* orthorhombic K2 Li1 O9 Ta3 in Pbam: r²SCAN energy of formation -2.91 eV/atom
* rhombohedral Mo2 O7 Sr2 in R3m: r²SCAN density 5.41 g/cm³, energy above competing phases 158 meV/atom, cohesive energy 5.71 eV/atom, states at Fermi level 0.23 per eV per atom
* hexagonal Co1 S2 in P63/mmc: r²SCAN density 4.40 g/cm³, energy above competing phases 109 meV/atom, cohesive energy 3.90 eV/atom, states at Fermi level 0.22 per eV per atom; vs observed: Co1 S2 (Pa-3): density 4.8213 g/cm³ (300 K)
* trigonal Ca1 Cl2 F12 in P-3: diffusion Monte Carlo on cohesion (with LDA's fixed nodes) cohesive energy by diffusion Monte Carlo 2.00 eV per atom
* orthorhombic Hf2 Si1 in Fddd: HSE calculated band gap 0.00 eV
* rhombohedral Pb4 Po3 Sr12 Te13 in R-3m: r²SCAN+rVV10 volume 36.8 Å³/atom
* Sr2Sc2O5 in Cmcm: r²SCAN net moment 0.00 μB/atom
* orthorhombic Fe1 Ni2 in Cmmm, double counting: fixed, bands: r2scan, kelvin: 600: r²SCAN+DMFT at 600 K with a fixed double counting, paramagnetic paramagnet's gap by DMFT 0.0 eV, paramagnet's largest lasting local moment along one axis by DMFT 2.31 μB, largest instantaneous local moment along one axis by DMFT 2.63 μB